Simulation summary

Crystal, Space group, System, Functional, Remark, Result
monoclinic HfO2, -, "defect pair of a nitrogen substitutional on oxygen and a lanthanum substitutional on hafnium (NO–LaHf), charge -1, spin 1/2, on the O site with 4 Hf at a mean 2.20 Å, about C1 symmetry, nucleus: O with 3 Hf at 2.05 to 2.15 Å, 2.79 Å from the atom with the most spin", HSE06, this charge is never the stable one, isotropic hyperfine interaction with the oxygen-17 nucleus -8.67 MHz; ¹⁷O dipolar hyperfine coupling T (A∥ = a_iso + 2T) -5.56 MHz; quadrupolar coupling constant χ of oxygen-17 -0.70 MHz; asymmetry of the EFG tensor 0.52; atomic spin population (Voronoi partitioning) 0.032 electrons; integrated s spin density inside the atomic PAW sphere 0.001 electrons
cubic BN, -, "vanadium substitutional on boron, charge -1, spin 3/2, about C3v symmetry, nucleus: N with 4 B at 1.56 to 1.59 Å, 3.01 Å from the atom with the most spin, mean of 3 alike", r2SCAN on HSE06 geometries, in a test radical the isotropic part was over 25% off the all-electron value, a_iso(¹⁴N) 3.02 MHz; axial part b of the ¹⁴N hyperfine interaction (A∥ = a_iso + 2b) 0.18 MHz
α-quartz SiO2, P3221, "Ir on Si's site, charge -1, spin 1, about C2 symmetry, nucleus: Si with 4 O at 1.60 to 1.63 Å, 3.03 Å from the atom with the most spin, mean of 2 alike", DD-PBE0 on HSE06 geometries, the isotropic part lacks core polarization, A_iso(²⁹Si) 0.60 MHz; axial component b of the ²⁹Si hyperfine tensor (A∥ = a + 2b) -0.81 MHz
MoP, P-6m2, zinc substitutional on molybdenum (ZnMo), optB86b-vdW on r2SCAN geometries, not checked against measurements, "Zn impurity formation energy, referenced to bulk Zn and bulk Mo 2.80 eV"